First-principles data

Task: estimate the r2SCAN meta-GGA result for Sc2IrAu in P4/mmm.
Answer: imaginary part of the interband dielectric function at 3 eV 8.8 and imaginary part of the interband dielectric function at 5 eV 9.6

Q: What does r2SCAN meta-GGA give for BaMg2In4Al in R-3m?
A: The L* is 90, the CIE a* is -1, the CIE b* is 3 and the C* is 3.